At the r2SCAN+U level, manganese(III) hydrogen pyrophosphate (MnHP2O7) (P21/c) shows an electrons per atom (filled shells, O 2p) of 5.0 and a band centre from the valence band top (filled shells, O 2p) of -3.38 eV.
At the r2SCAN+U level, CeNiNpO6 (P-31c) shows an electrons per atom (filled shells, Np 6d) of 1.6, a band centre from the valence band top (filled shells, Np 6d) of -3.67 eV, an electrons per atom (filled shells, Np 5f) of 3.5, a band centre from the valence band top (filled shells, Np 5f) of -1.56 eV, an electrons per atom (filled shells, O 2p) of 4.6 and a band centre from the valence band top (filled shells, O 2p) of -2.37 eV.